RhMnTiHf (space group P4mm, No. 99)
functional: DFT-r2SCAN
nearest-neighbour Ti–Mn distance: 2.59 Å
nearest-neighbour Hf–Mn distance: 2.70 Å
nearest-neighbour Ti–Rh distance: 2.71 Å

AlRu6Ta5 (space group Immm, No. 71)
functional: DFT-r2SCAN
nearest-neighbour Ru–Al distance: 2.63 Å
nearest-neighbour Ta–Ru distance: 2.65 Å